Calculations on CoP2 (P2_1/c) with DFT-r2SCAN yield an electron effective mass m_n* (density of states) of 5.6 m_e, a N_c at 300 K of 3.3e+20 cm⁻³, an energy separation between the two lowest conduction bands of 0.00 eV, a hole effective mass m_p* of 0.61 m_e, a density of states effective mass of holes of 0.81 m_e and an effective DOS N_v (T = 300 K) of 1.8e+19 cm⁻³. Calculations on SrPb2MnCl8 (P2/m) with r²SCAN+U+rVV10 yield an electron effective mass m_n* (density of states) of 1.6 m_e, a N_c at 300 K of 5.1e+19 cm⁻³, a gap to the next-higher conduction band in the same spin channel of 0.06 eV, a hole effective mass m_p* of 2.2 m_e, a density of states effective mass of holes of 3.8 m_e and an effective DOS N_v (T = 300 K) of 1.8e+20 cm⁻³. Calculations on Pr3MoO7 (P2_12_12_1) with r²SCAN+U yield an electron effective mass m_n* (density of states) of 8.0 m_e, a N_c at 300 K of 5.7e+20 cm⁻³, a gap to the next-higher conduction band in the same spin channel of 0.00 eV, a hole effective mass m_p* of 7.4 m_e, a density of states effective mass of holes of 9.1 m_e and an effective DOS N_v (T = 300 K) of 6.9e+20 cm⁻³. Calculations on YMg2MnH8 (P-3m1) with DFT-r2SCAN yield an electron effective mass m_n* (density of states) of 1.1 m_e, a N_c at 300 K of 3e+19 cm⁻³, an energy separation between the two lowest conduction bands of 0.00 eV, a hole effective mass m_p* of 2.9 m_e, a density of states effective mass of holes of 11 m_e and an effective DOS N_v (T = 300 K) of 9.7e+20 cm⁻³. Calculations on Cr2P5O16 (P2/c) with r²SCAN+U yield an electron effective mass m_n* (density of states) of 17 m_e, a N_c at 300 K of 1.8e+21 cm⁻³, a gap to the next-higher conduction band in the same spin channel of 0.00 eV, an absolute energy difference between the majority- and minority-spin conduction band edges of 3.35 eV, a hole effective mass m_p* of 5.3 m_e and a density of states effective mass of holes of 3.4 m_e. With DFT-r2SCAN, we obtain for Bi2MgTiO6 (P1) an electron effective mass m_n* (density of states) of 0.39 m_e, a N_c at 300 K of 6e+18 cm⁻³, an energy separation between the two lowest conduction bands of 0.59 eV, a hole effective mass m_p* of 1.6 m_e, a density of states effective mass of holes of 2.0 m_e and an effective DOS N_v (T = 300 K) of 7.2e+19 cm⁻³. Calculations on Th3Am2O9 (I-4m2) with DFT-r2SCAN yield an electron effective mass m_n* (density of states) of 5.2 m_e, a N_c at 300 K of 3e+20 cm⁻³, a gap to the next-higher conduction band in the same spin channel of 0.58 eV, an absolute energy difference between the majority- and minority-spin conduction band edges of 0.92 eV, a hole effective mass m_p* of 4.3 m_e and a density of states effective mass of holes of 4.5 m_e. With r²SCAN+U, we obtain for Rb4Mg3VF12 (Im-3m) an electron effective mass m_n* (density of states) of 0.30 m_e, a N_c at 300 K of 4.1e+18 cm⁻³, a gap to the next-higher conduction band in the same spin channel of 0.41 eV, an absolute energy difference between the majority- and minority-spin conduction band edges of 0.16 eV, a density of states effective mass of holes of 44 m_e and an effective DOS N_v (T = 300 K) of 7.3e+21 cm⁻³.